diffusion of Co along the (112̄2)[11̄00] symmetric tilt GB in hcp Ru
functional: RPBE
remark: the same calculation in r2SCAN missed its lab check
substitutional cobalt energy relative to the most stable cobalt state there: 0.00 eV
relative energy of the substitutional Co–vacancy pair on Ru sites, referenced to the most stable Co state there: 2.13 eV
relative energy of the Co interstitial or interstitialcy, referenced to the most stable Co state there: 2.39 eV